DFT results

According to harmonic transition-state theory on rev-vdW-DF2, the decomposition of adsorbed AlH(CH$_{3}$)$_{2}$ to adsorbed Al(CH$_{3}$)$_{2}$ and adsorbed H on aluminum-terminated Al$_{3}$Ta(110) with 17.2 preadsorbed aluminum atoms per square nanometer (surface cell area 1.4 nm²) (remark: this method missed its lab check on clean surfaces' barriers) has a log10 of the forward rate constant in s⁻¹ at 200 °C of 8.3, a log10 of the forward rate constant in s⁻¹ at 300 °C of 9.0, a log10 of the forward rate constant in s⁻¹ at 400 °C of 9.6, a log10(k$_{rev}$/s⁻¹) at 300 °C, per site at unit coverages of 9.6 and a log10 of the reactive sticking coefficient at 300 °C of 0.0.

At the HSE06//r2SCAN+rVV10 level, the removal of one surface atom as MgCl2(g) on Cl-substituted hydroxylated MgO(111) (13.1 bridging OH/nm² before substitution, 9.8 OH/nm² replaced) (0.92 nm² surface cell) (remark: not checked against measurements; a rebuilt layer, which a real surface needn't reach; an upper bound) shows an E$_{removal}$ (easiest site found, any ligands from the surface) of 2.71 eV.

According to DFT (r2SCAN), an interstitial cobalt atom in ZrO$_{2}$ (No. 29) has a Bader charge of the Co atom in charge state -3 of -0.32 e.

According to LAK ΔSCF on r2SCAN geometries, an In atom (neighbours O at 2.06, 2.07, 2.29 and 2.39 Å; H at 1.72 Å; nearest metal In at 3.17 Å; 1.72 Å from the defect) at an O vacancy holding two H (charge 0; as two H on metals; the missing O was bonded to 2 In and 1 Ga; nearest metals Ga at 1.9 Å, In at 2.0 Å, In at 2.1 Å, In at 3.4 Å and In at 3.8 Å) in amorphous In-Ga-O with In:Ga = 2:1 (remark: not checked against measurements; a learned potential made the glass; the structure isn't a minimum in HSE06; includes a lasting rearrangement of the glass) has an In 3d chemical shift in binding energy, referenced to the average of all In sites in the defect-free film of -0.20 eV.

At the HSE06 ΔSCF on r2SCAN+rVV10 geometries level, an F atom (bonded to 4 Hf of the surface) of reacted NF3 (split into NO (with O from the slab, with no bond to the surface) and 3 × F (on Hf)) on amorphous HfO2 with 6.7 F per nm² (coverage 0.84 per nm²) (remark: its lab check passed, but had no case like this; one small patch, and a learned potential made the glass; the surface is metastable, as it has a lower form; other products may be lower) shows a F 1s core-level binding energy (CLBE, from the surface's pre-adsorption vacuum level, aligned to one measured peak) of 691.21 eV.

According to RPBE//r2SCAN+rVV10, the ligand transfer O* + Hacnac → O-H* + acnac* (acnac = 4-iminopent-2-en-2-olate), which hands acnac to a top Y atom (originally bonded to 5 O) on bare bixbyite-type Y$_{2}$O$_{3}$(111) (1.94 nm² surface cell) (remark: not checked against measurements) has a pre-reaction adsorption energy, negative for a bound state of -0.33 eV.

At the r2SCAN+rVV10 level, the reaction La-O + NH3 → La-NH2 + H-O of one molecule with one La-O bond in amorphous La2Si2O7 (at one 2.68 Å bond picked as typical, with the attacked La bonded to 7 O, and the leaving O to 1 Si and 3 La at angles of 88°, 102° and 105° to the bond) (remark: barely checked against measurements; a learned potential made the glass; other bonds change too; probably about 0.2 eV too low, to judge by coupled cluster on molecules; the search is unsure in glasses with a metal; includes a lasting rearrangement of the glass; a higher saddle may lie on the way) shows a relative TS energy ΔE$_{TS}$ (w.r.t. the gas-phase reactant and guest-free glass) of 1.73 eV.

At the DFT (r2SCAN) level, Os migration by the vacancy mechanism in RuTi (Pm-3m) (on Ti's site, paired with a vacancy of Ti) (remark: this method missed its lab check; may not be converged with the cell's size; an upper bound) shows an E$_{a}$ for diffusion at constant c$_{v}$ of 2.64 eV.

At the r2SCAN-D4/SMD//B3LYP-D4 level, the aqueous cleavage of the W-N bond of WO2(OH)-NHWO2OH (a cluster model of the oxidised surface of a nitride of W) by H3PO4 (3 further explicit waters, etchant at 1 mol/L, a path on which the metal first binds the new group) (remark: this method missed its lab check; the vibrations don't confirm a saddle; the metal has fewer neighbors than in many solids, so may react far more easily than its film; the metal may hold too few waters; ωB97M-V's barriers on metals are below measured ones; forms with a further bridge, which can be much lower, were left out) shows an overall free-energy barrier ΔG‡ (25 °C, largest climb from the reactants or any earlier minimum) of 27.8 kJ mol⁻¹ and a per-bond log10 TST rate (rate in s⁻¹) for 1 M etchant at T = 25 °C of 7.9.

At the one-shot HSE06 on r2SCAN+rVV10 orbitals and geometries level, a free-standing (-111) film of 6 cation layers cut from monoclinic (P21/c) HfO2 (with 2 H2O taken up on each face, doped with 1 La for Hf and 1 interstitial H per 44 Å² cell, dopants in the middle layers) (remark: not checked against measurements) shows a dissolution energy of hexagonal La$_{2}$O$_{3}$ together with H$_{2}$O (displaced host cations form monoclinic HfO$_{2}$) of 1.165 eV per La.

According to r2SCAN ΔSCF, a Ti atom (bonded to 1 C at 2.12 Å, 4 Al at 2.80 to 3.05 Å and 4 Ti at 2.90 to 2.93 Å; 2.1 Å from the defect's centre; 4.1 Å into the electrode from the electrode's outer plane) at a C vacancy (2.0 Å into the electrode from the electrode's outer plane) in a stack of amorphous HfO$_{2}$ sandwiched between Ti$_{3}$AlC(001) electrodes (remark: atoms' shifts narrowly missed their lab check; one small model of the interface; the stack's own moments are left out) has a Fermi-level-referenced Ti 2p3/2 binding energy (calibrated with one measured line) of 454.06 eV and a Ti 2p CLS vs. the average BE in the defect-free electrode interior of -0.16 eV.

According to RPBE//rev-vdW-DF2, Ru(CH3C(O)CHC(CH2)O)(acac)(CO)2 adsorbed on Ru(0001) precovered with 15.7 Si per nm² (1.59 nm² cell, acac: acetylacetonate) (remark: the same calculation in rev-vdW-DF2 missed its lab check on clean surfaces; an adsorbed state may be short-lived; the search may have missed a lower arrangement of the layer; the clean surface was searched harder than the layer) has an adsorption energy difference from the bare surface (positive if weaker) of 0.02 eV.

At the DFT (r2SCAN) level, a magnesium atom occupying a silicon lattice site complexed with an interstitial oxygen atom in 4H-SiC (No. 186) (polytype 4H, defect charge -2, positions: Si (4-fold C coordination, 1.88-1.89 Å) and C (4-fold Si coordination, 1.88-1.90 Å)) (remark: such values missed their lab check) shows an initial-state ΔE$_{B}$(Si 2p), defective minus perfect crystal, for a single atom 2.8 Å from the defect centre (highest signed value of 3 site types there) of -0.91 eV, an initial-state C 1s core-level binding energy shift relative to the pristine crystal for an atom 2.8 Å from the defect center of -2.09 eV, an initial-state Si 2p core-level binding energy shift relative to the pristine crystal for an atom 2.9 Å from the defect center of -0.86 eV, a carbon 1s initial-state core-level shift (CLS) in binding energy with respect to the pristine crystal, for the one atom with the lower value among 2 inequivalent types 3.1 Å from the center of the defect of -0.89 eV, a C 1s BE(defective) − BE(pristine), initial state only, single atom, higher-valued of 2 kinds of site at 3.1 Å from the defect centre of -0.78 eV and an initial-state Si 2p core-level binding energy shift relative to the pristine crystal for an atom 3.1 Å from the defect center of -1.00 eV.

According to harmonic transition-state theory on r2SCAN+rVV10//rev-vdW-DF2, surface decomposition of CH$_{3}$CH$_{2}$C* to CH$_{3}$CHC* + H* on the Al termination of Ni$_{2}$Al$_{3}$(10$\bar{1}$1) (remark: the same calculation in rev-vdW-DF2 missed its lab check on barriers) has a log10 of the forward rate constant in s⁻¹ at 200 °C of 1.8, a log10 of the forward rate constant in s⁻¹ at 300 °C of 3.8, a log10 of the forward rate constant in s⁻¹ at 400 °C of 5.2 and a log10(k$_{rev}$/s⁻¹) at 300 °C, per site at unit coverages of 5.9.

According to r2SCAN+rVV10, Pca2_1 Hf$_{0.5}$Zr$_{0.5}$O$_{2}$:(Al,Ti) with 6.25% Al and 3.12% Ti on the cation sublattice and 1.56% charge-compensating V_O on the O sublattice (stress-free boundary conditions, one quasirandom Zr$_{15}$Hf$_{14}$Al$_{2}$TiO$_{63}$ simulation cell, whole-cell polarization switching that swaps polar and spacer layers) (remark: not checked against measurements) has a polarization reversal barrier of 37.8 meV per formula unit, an E$_{reversed}$ − E$_{initial}$ (dopants fixed in place) of 21.2 meV per formula unit and a ½ΔP on switching, c-axis component of 41.4 μC/cm².

At the rev-vdW-DF2 level, a bilayer of GaSe-type Ga2SSe (S-Ga-Ga-Se from the bottom) on GaS in AbbA CaaC stacking (stacking notation starts at the bottom, capitals mark anions, common in-plane lattice imposed on the layers) (remark: not checked against measurements) shows an absolute VBM position (referenced to the vacuum above) of -5.831 eV and a CBM energy referenced to the top-surface vacuum level of -3.992 eV.

According to ωB97X-D3(BJ), the TS of the protolysis BCl$_{2}$I(g) + HI(g) → BClI$_{2}$(g) + HCl(g) (on the singlet potential energy surface) has a breaking B–Cl bond length of 1.96 Å, a B-Cl Mayer bond order (breaking bond) of 0.86, a breaking H–I bond length of 1.86 Å, a H-I Mayer bond order (breaking bond) of 0.53, an interatomic distance R(B-I) of the incipient bond of 2.36 Å and a Mayer bond order of the incipient B···I bond of 0.81.

At the RPBE-D3//r2SCAN+rVV10 level, CO$_{2}$ adsorbed on GaN(0001) with NH$_{2}$ on 3/4 of the top Ga atoms and NH$_{3}$ on the remaining 1/4 (adsorbed as the whole molecule, 0.95 per square nanometre) (remark: not checked against measurements; the slab has an unscreened polarization field; at best metastable, as a reacted form is lower in r2SCAN+rVV10) shows an adsorption energy (negative if bound) of -0.20 eV.

At the optB88-vdW//rev-vdW-DF2 level, the elementary step Si$_{3}$H$_{8}$* → SiH$_{3}$SiH$_{2}$* + SiH$_{3}$* on the Si-terminated tetragonal WSi$_{2}$(112) slab bearing 8.0 Cl per nm² (surface cell area 1.24 nm²) (remark: the same calculation in rev-vdW-DF2 missed its lab check on clean surfaces' barriers; the layer has a lower arrangement that the search missed; the surface itself rearranges; counts from the reactant's rearranged layer; the top may be too high, as its layer is in a higher form than the reactant's; may include a further rebuilding of the surface) shows a saddle-point energy with respect to the gaseous reactant of 1.59 eV and a coverage-induced shift of the transition-state energy from its clean-surface value, both relative to the gas phase of 1.61 eV.

According to HSE06-D3(BJ) on r2SCAN+rVV10 geometries, a bilayer of SnSSe (Se-Sn-S from the bottom) on SnSSe (S-Sn-Se from the bottom) in AbC AcB stacking (sites labeled bottom to top, uppercase for anions and lowercase for cations) (remark: not checked against measurements) has a ΔV (top vacuum − bottom vacuum) of 3.7 mV.

According to DFT (r2SCAN), a free-standing 1.67 nm diameter [110] nanowire of Rh (Fm-3m) (43 atoms per repeat) (remark: magnetic here, unlike the bulk, perhaps spuriously; functionals differ widely on its moments) has a highest atom-resolved magnetic moment of 0.81 μ_B, a lowest site magnetic moment (largest moment taken as positive) of -0.79 μ_B and a sum of local magnetic moments per 43-atom cell of 0.74 μ_B.

According to DD-r2SCAN + one-dimensional multiphonon theory with HSE06 coupling, substitutional gold complexed with substitutional tin in diamond cubic Si (μ$_{tot}$(q = 0) = 1 μB, μ$_{tot}$(q = -1) = 0 μB) (remark: from an extrapolated curve; such values missed their lab check badly, and real capture can be far faster) has a direct MPE electron capture cross section at room temperature (initial charge 0) of 3.7e-17 cm².

At the r2SCAN+rVV10 level, the band of the symmetric Si-H stretch of SiH2 bonded to Cl and O (one mode per cell) at the reacting site after the step O-SiMe3* + SiH2Cl2 → O-SiH2Cl* + SiMe3Cl (earlier: SiMe3(NMe2) binds at O-H and loses NMe2 as HNMe2) on α-cristobalite SiO2(101) with 4.9 single silanols per nm² (1.6 nm² cell) (remark: such values missed their lab check in r2SCAN+rVV10; the product may have lower forms) shows an ω$_{harm}$ of 2265 cm-1, a 0→1 transition wavenumber (Morse oscillator estimate) of 2187 cm-1 and a harmonic frequency with H replaced by D of 1619 cm-1.

At the DFT (r2SCAN) level, GaP (F-43m) with Mg on 6.25% of the Ga sites (1.5×10²¹ cm⁻³) (periodic array of neutral dopants, at the undoped r2SCAN lattice, no spin-orbit coupling) (remark: not checked against measurements) shows an energy of the L-point electron valley measured from the conduction-band edge, without doping of 0.186 eV, a shift of the L-point conduction band valley relative to E$_{C}$ after doping of -0.022 eV, an E$_{c}$(Γ) − E$_{CBM}$ in the undoped host of 0.485 eV and a conduction valley shift (E$_{Γ}$ − E$_{c}$)_doped − (E$_{Γ}$ − E$_{c}$)_undoped of 0.030 eV.